Calculated properties

cubic LiFeO₂ (No. 227) | r2SCAN+U | density-of-states mass of the electrons: 1.20 mₑ | electrons' least distance to the next band, among the states near their edge: 0.00 eV | electron mass in the lightest direction: 1.25 mₑ | electron mass in the heaviest direction: 1.25 mₑ | electrons' distance to the next band at their edge: 0.00 eV | density-of-states mass of the holes: 5.18 mₑ
orthorhombic Li₃Au₃GeBi₂ (No. 44) | r2SCAN, from the optical spectrum | plasma energy of the free electrons: 4.76 eV
B2 AgZn | isotropic Eliashberg theory in PBEsol | superconducting temperature by isotropic Eliashberg theory: 0.0 K
orthorhombic SrCuTaS₄ (No. 23) | DFT (r2SCAN) | density: 4.59 g/cm³ | cohesive energy: 4.99 eV/atom